4H-SiC [P6_3mc, #186], Ca_Si defect, 4H polytype, charge -1, spin 1/2, on the quasi-cubic site of Si, about Cs symmetry, nucleus: Si with 4 C at 1.85 to 1.89 Å, 4.44 Å from the atom with the most spin, mean of 2 alike by r2SCAN on HSE06 geometries (remark: rough, as it's sensitive to the k-mesh; the isotropic part lacks core polarization) -> ²⁹Si isotropic hyperfine coupling constant -3.43 MHz, anisotropic ²⁹Si hyperfine constant b (A∥ = a + 2b) -2.51 MHz
Si, Pt_Si-S_Si complex, charge +1, spin 1/2, about C1 symmetry, nucleus: Si with 1 Pt at 2.33 Å and 3 Si at 2.34 to 2.41 Å, 2.33 Å from the atom with the most spin by PBEsol on HSE06 geometries (remark: the isotropic part lacks core polarization) -> ²⁹Si isotropic hyperfine coupling constant -25.3 MHz, anisotropic ²⁹Si hyperfine constant b (A∥ = a + 2b) -5.34 MHz